Calculated properties

formula  space group  system  lab value  theory  remark  result
HfZr15O32  I-42m  -  -  r²SCAN  -  net magnetic moment μ 0.00 μ_B/atom
gamma-platinum dibismuthide  -  -  PtBi2 (pyrite, Pa-3): density 13.526 g/cm³ (298 K)  r²SCAN  -  calculated density 12.65 g/cm^3; energy relative to competing phases 55 meV atom⁻¹; E_coh per atom 3.64 eV atom⁻¹; electronic DOS g(EF) 0.31 per eV per atom
SrEr2O4  Pnma, #62  -  -  HSE06  4f levels left out  calculated smallest direct gap 5.33 eV; calculated E_gap with SO coupling 5.31 eV
Si2(CN2)N2  C2  no spin  -  r2SCAN+rVV10  -  average volume per atom 12.7 A^3/atom
wollastonite (calcium metasilicate)  P-1, #2  Vac(Si)×  -  r²SCAN  -  vacancy-induced Δμ_tot 0.00 μ_B
Na3Li  Immm, #71  -  -  r²SCAN  -  net magnetic moment μ 0.00 μ_B/atom
Mg2AgAl (211) surface  Fm-3m, #225  -  -  r²SCAN  -  surface formation energy 0.83 J/m2
Sc4Te5  I4/m, #87  -  -  r2SCAN+rVV10  -  K0 55 GPa
Sc3Fe2Si3  Cmcm  (130) surface, no spin  -  r²SCAN  -  work function Φ 3.92 eV
Fe3Ir8  C2/m, #12  -  -  r²SCAN  -  formation energy -0.07 eV atom⁻¹
Li24FeNb7O28  P1, #1  -  -  r²SCAN  -  calculated density 3.73 g/cm^3; energy relative to competing phases 94 meV atom⁻¹; E_coh per atom 5.19 eV atom⁻¹
Ca5Al2Bi6  Pbam, #55  -  -  a learned potential, on slabs that it relaxed and DFT didn't  -  Wulff-averaged surface energy from slabs optimized by a machine learning interatomic potential without DFT relaxation 0.61 J/m2; surface area share of the dominant form in the equilibrium morphology (slabs relaxed by ML potential, not DFT) 35 %; flatness of the Wulff construction from slabs optimized with a machine-learned interatomic potential and not with DFT 1.349; Wulff shape elongation (MLIP-relaxed slabs, no DFT relaxation) 1.13; ECS sphericity from MLFF-relaxed slabs without DFT relaxation 0.93